- a-Si<sub>3</sub>N<sub>4</sub> slab terminated by NH<sub>2</sub> (4.3 nm⁻²) and NH (4.3 nm⁻²), reaction Mo(CO)6 → Mo(CO)5* + CO at a full inhibitor layer of butylamine (bound by BuNH2 → C4H11N*; 1.7 per nm²), less one molecule per cell,, 1.16 nm² periodic slab model: rev-vdW-DF2//r2SCAN+rVV10 (remark: not checked against measurements; its edge-sharing tetrahedra may be unusually reactive; one patch of a glass that a learned potential made; the slab has a lower form) transition-state energy referenced to the reactants at infinite separation 0.71 eV, E<sub>TS</sub> − E<sub>IS</sub>, with the adsorbed state as initial state (IS) 1.19 eV, TS energy on the inhibited surface relative to that on the uninhibited surface, each at its best site 0.05 eV, ΔE<sub>rxn</sub> (separated reactants → adsorbed products) 0.23 eV, reaction energy from the separated reactants to the separated products 0.23 eV
- bare W(110) slab, reaction HfCp(NMe2)3 → C11H22HfN3* + H* (by C-H scission; HfCp(NMe2)3 = (cyclopentadienyl)tris(dimethylamido)hafnium) at a full inhibitor layer of trimethylamine (bound by NMe3 → C3H8N* + ½ H2; 3.4 per nm²), 1.48 nm² periodic slab model: rev-vdW-DF2//r2SCAN+rVV10 (remark: not checked against measurements; the inhibitors move aside, over an unknown barrier) transition-state energy referenced to the reactants at infinite separation 1.10 eV, E<sub>TS</sub> − E<sub>IS</sub>, with the adsorbed state as initial state (IS) 1.73 eV, TS energy on the inhibited surface relative to that on the uninhibited surface, each at its best site 3.77 eV
- a-InGaZnO<sub>4</sub> with an OH site density of 6.9 sites/nm², reaction O-[C3H9Si]* + Ru(EtCp)2 → O-Ru(EtCp)* + [C3H9Si]EtCp (Ru(EtCp)2 = bis(ethylcyclopentadienyl)ruthenium) at a full inhibitor layer of (dimethylamino)trimethylsilane (bound by SiMe3(NMe2) + H* → SiC3H9* + C2H7N; 3.4 per nm²), less one molecule per cell,, 1.16 nm² periodic slab model: r2SCAN+rVV10 (remark: not checked against measurements; from a constrained structure, not a true saddle; one patch of a glass that a learned potential made; the slab has a lower form) transition-state energy referenced to the reactants at infinite separation 5.26 eV, E<sub>TS</sub> − E<sub>IS</sub>, with the adsorbed state as initial state (IS) 5.99 eV
- amorphous SiO2 with 4.1 OH per nm², reaction O-H* + Ru(EtCp)(dmpd) → O-Ru(EtCp)* + Hdmpd (Ru(EtCp)(dmpd) = (2,4-dimethylpentadienyl)(ethylcyclopentadienyl)ruthenium) at a full inhibitor layer of butylphosphonic acid (bound by BuPO3H2 + OH* → PC4H10O3* + H2O; 3.4 per nm²), less one molecule per cell,, 1.45 nm² cell: rev-vdW-DF2//r2SCAN+rVV10 (remark: not checked against measurements; an unconfirmed saddle; one patch of a glass that a learned potential made; the slab has a lower form) transition-state energy referenced to the reactants at infinite separation 1.00 eV, E<sub>TS</sub> − E<sub>IS</sub>, with the adsorbed state as initial state (IS) 1.88 eV, TS energy on the inhibited surface relative to that on the uninhibited surface, each at its best site 1.51 eV